Calculated properties

AgLaNi in No. 63 (gap: HSE06, wavelength: 248, period: 100, width: 30, height: 150) was studied in Meep, on PBEsol, where its wire-grid extinction ratio at 248 nm equals 21.7 dB and its wire-grid transmittance at 248 nm equals 46 %.

Within Meep, on r²SCAN+rVV10, pilsenite (Bi₄Te₃) is found to have a wire-grid extinction ratio at 248 nm of 10.2 dB and a wire-grid transmittance at 248 nm of 37 %.

Sr6Sn2ON in Fm-3m was studied in Meep, on r²SCAN, where its wire-grid extinction ratio at 248 nm equals 17.1 dB and its wire-grid transmittance at 248 nm equals 41 %.

BiTi₃ in No. 63 (gap: HSE06, wavelength: 248, period: 100, width: 30, height: 150) was studied in Meep, on r²SCAN, where its wire-grid extinction ratio at 248 nm equals 33.1 dB and its wire-grid transmittance at 248 nm equals 47 %.

tetragonal perovskite O₃PbTi was studied in Meep, on r²SCAN with the gap of HSE06, where its wire-grid extinction ratio at 248 nm equals 23.7 dB and its wire-grid transmittance at 248 nm equals 41 %.

Within Meep, on r²SCAN+rVV10, Nb3AsTe3 in P63/m is found to have a wire-grid extinction ratio at 248 nm of 34.9 dB and a wire-grid transmittance at 248 nm of 44 %.

Within Meep, on r²SCAN with the gap of HSE06, MgCd2ZnTe4 in I-4 (gap: HSE06, wavelength: 248, period: 100, width: 30, height: 250) (remark: a lower bound) is found to have a wire-grid extinction ratio at 248 nm of 62.9 dB.

CuO₆Sr₂Te in No. 87 was studied in Meep, on r²SCAN+U with the gap of HSE06, where its wire-grid extinction ratio at 248 nm equals 6.0 dB and its wire-grid transmittance at 248 nm equals 77 %.

GeMnV₆ in No. 200 was studied in Meep, on r²SCAN, where its wire-grid extinction ratio at 248 nm equals 28.8 dB and its wire-grid transmittance at 248 nm equals 53 %.

Hf₂NZn in No. 194 was studied in Meep, on r²SCAN, where its wire-grid extinction ratio at 248 nm equals 17.7 dB and its wire-grid transmittance at 248 nm equals 43 %.

Al₈Cu₄Lu in No. 139 was studied in Meep, on r²SCAN, where its wire-grid extinction ratio at 248 nm equals 22.6 dB and its wire-grid transmittance at 248 nm equals 53 %.

Within Meep, on r²SCAN, BaMn₃O₆ in No. 12 is found to have a wire-grid extinction ratio at 248 nm of 15.7 dB and a wire-grid transmittance at 248 nm of 52 %.